transition-state theory on rev-vdW-DF2//r2SCAN+rVV10 run on OH-terminated amorphous SiO2 (4.1 OH nm⁻²), tris(cyclopentadienyl)lanthanum adsorbed on a full inhibitor layer of (dimethylamino)trimethylsilane (bound by SiMe3(NMe2) + H* → SiC3H9* + C2H7N; 2.8 per nm²), less one molecule per cell,, 1.45 nm² cell, gas at 10 Pa (remark: not checked against measurements; one patch of a glass that a learned potential made; the slab has a lower form; with estimated vibrations) finished: common logarithm of the fraction of sites occupied by the intact molecule at equilibrium at 250 °C, disregarding reactions = -6.5
optB88-vdW//r2SCAN+rVV10 run on bare W(110) surface, reaction C2H5S* → C2H4 + SH* at a full inhibitor layer of diethyl disulfide (bound by Et2S2 → 2 C2H5S*; 2.7 per nm²), 1.48 nm² cell (remark: r2SCAN+rVV10 missed its lab check on layers' densities and losses) finished: activation barrier = 1.57 eV, highest barrier measured from an on-path minimum = 2.09 eV
optB88-vdW//r2SCAN+rVV10 run on bare Ru(0001) surface, reaction Co(iPr-amd)2 → C16H33CoN4* + H* (by C-H scission; Co(iPr-amd)2 = bis(N,N'-diisopropylacetamidinato)cobalt), 1.57 nm² cell (remark: r2SCAN+rVV10 missed its lab check on barriers; the adsorbed molecule has a nearly broken bond) finished: transition-state energy relative to the adsorbed state = 0.54 eV
transition-state theory on rev-vdW-DF2//r2SCAN+rVV10 run on bare Cu(111) surface, reaction C4H7O2* → C3H7* + CO2 at a full inhibitor layer of butanoic acid (bound by nPrCOOH → C4H7O2* + ½ H2; 6.1 per nm²), 1.48 nm² cell (remark: r2SCAN+rVV10 missed its lab check on layers' densities and losses; with estimated vibrations) finished: Ea(forward, 250 °C) in the Arrhenius rate law = 2.71 eV, log10[k₊ (s⁻¹)] for the forward reaction at 250 °C = -12.9, log10 of the backward rate constant (s⁻¹) at 250 °C = 9.0
rev-vdW-DF2//r2SCAN+rVV10 run on TiN (100), bare, reaction Hf(OtBu)4 → C16H35HfO4* + H* (by C-H scission, with the H going to the surface's N; Hf(OtBu)4 = tetrakis(tert-butoxo)hafnium), 1.78 nm² cell (remark: not checked against measurements; the product is barely a minimum) finished: E(adsorbed products) − E(separated reactants) = -1.60 eV
transition-state theory on rev-vdW-DF2//r2SCAN+rVV10 run on monoclinic HfO2(-111) hydroxylated to 2.3 OH/nm² at terminal sites and 2.3 OH/nm² at bridging sites, reaction O-H* + HfCl4 → O-HfCl3* + HCl at a full inhibitor layer of butanethiol (bound by BuSH + OH* → C4H9S* + H2O; 3.8 per nm²), 1.31 nm² cell, gas at 10 Pa (remark: not checked against measurements; from a constrained structure, not a true saddle; the true top may be higher; with estimated vibrations) finished: log10 of the rate constant from the adsorbed state in s⁻¹ at 250 °C = -1.6
rev-vdW-DF2//r2SCAN+rVV10 run on Si0.5Ge0.5(100) with OH on the Si end and H on the Ge end of each dimer, placed on alternate sides of the row, reaction Ru(tmm)(CO)3 → Ru(tmm)(CO)2* + CO (Ru(tmm)(CO)3 = tricarbonyl(trimethylenemethane)ruthenium) at a full inhibitor layer of (dimethylamino)trimethylsilane (bound by SiMe3(NMe2) + H* → SiC3H9* + C2H7N; 3.3 per nm²), 1.22 nm² cell (remark: not checked against measurements; from a constrained structure, not a true saddle; one random arrangement of the alloy) finished: ΔE‡ relative to the separated reactants = 5.91 eV, transition-state energy relative to the adsorbed state = 6.32 eV, change in transition-state energy on inhibition, inhibited minus uninhibited, most favourable site on each surface = 4.82 eV
transition-state theory on r2SCAN+rVV10 run on clean distorted cubic-phase TaN(100), reaction Ta(NMe2)5 → Ta(NMe2)4* + NMe2* (Ta(NMe2)5 = pentakis(dimethylamido)tantalum), 1.54 nm² cell, gas at 10 Pa (remark: this method missed its lab check on sticking probabilities; a higher saddle may lie on the way; a structure isn't fully relaxed; the adsorbed molecule has a nearly broken bond; the ideal slab's distortion is peculiar to this cell; the saddle covers only part of the step; the saddle may be that of another motion) finished: log10(net TOF / s⁻¹) at 150 °C, without competing reactions = 4.1, log10(net TOF / s⁻¹) at 250 °C, without competing reactions = 4.1, log10(net TOF / s⁻¹) at 350 °C, without competing reactions = 4.0, log10(net TOF / s⁻¹) at 450 °C, without competing reactions = 4.0